Computed values

a-In–Ga–Zn–O with cation ratio In:Ga:Zn = 1:4:1, Ga atom (bonded to 4 O; 3.10 Å from the defect) at interstitial H (charge +1; as a hydroxyl; nearest metals Ga at 2.3 Å, Ga at 2.4 Å, Zn at 2.5 Å, Zn at 2.6 Å and Ga at 3.1 Å) by r2SCAN meta-GGA (remark: not checked against measurements; a learned potential made the glass; without the cell's charged background, about 0.2 eV higher per unit of positive charge; with the core hole its sign may differ) → initial-state Ga 1s binding-energy shift (relative to its element's mean in the defect-free film) 0.03 eV, initial-state Ga 1s binding-energy shift (relative to the same atom without the defect) 0.14 eV
a-In–Ga–Zn–O with cation ratio In:Ga:Zn = 2:3:1, Ga atom (bonded to 4 O; 3.91 Å from the defect) at interstitial H (charge +1; as a hydroxyl; nearest metals Ga at 2.3 Å, Ga at 2.5 Å, Ga at 2.5 Å, Ga at 2.9 Å and Zn at 3.0 Å) by r2SCAN meta-GGA (remark: not checked against measurements; a learned potential made the glass; includes a lasting rearrangement of the glass; without the cell's charged background, about 0.2 eV higher per unit of positive charge; with the core hole its sign may differ) → initial-state Ga 1s binding-energy shift (relative to its element's mean in the defect-free film) 0.19 eV, initial-state Ga 1s binding-energy shift (relative to the same atom without the defect) 0.10 eV
a-In–Ga–Zn–O with cation ratio In:Ga:Zn = 1:3:2, Ga atom (bonded to 5 O; 3.53 Å from the defect) at an O vacancy holding two H (charge +2; as one H on metal and a hydroxyl; the missing O was bonded to 1 Ga and 3 Zn; nearest metals Zn at 1.8 Å, Zn at 1.9 Å, Ga at 2.2 Å, Zn at 2.9 Å and Ga at 3.3 Å) by r2SCAN meta-GGA (remark: not checked against measurements; a learned potential made the glass; without the cell's charged background, about 0.2 eV higher per unit of positive charge; with the core hole its sign may differ) → initial-state Ga 1s binding-energy shift (relative to its element's mean in the defect-free film) -0.16 eV, initial-state Ga 1s binding-energy shift (relative to the same atom without the defect) 0.11 eV
amorphous indium gallium oxide with an atomic In:Ga ratio of 1:5, Ga atom (bonded to 4 O; 3.33 Å from the defect) at interstitial H (charge -1; as a hydroxyl; nearest metals In at 2.5 Å, Ga at 2.6 Å, Ga at 2.6 Å, In at 3.0 Å and Ga at 3.2 Å) by r2SCAN meta-GGA (remark: not checked against measurements; a learned potential made the glass; metals trap two of the electrons, and in HSE06 such forms are almost never as stable as charge +1; without the cell's charged background, about 0.2 eV higher per unit of positive charge; with the core hole its sign may differ) → initial-state Ga 1s binding-energy shift (relative to its element's mean in the defect-free film) -0.08 eV, initial-state Ga 1s binding-energy shift (relative to the same atom without the defect) 0.04 eV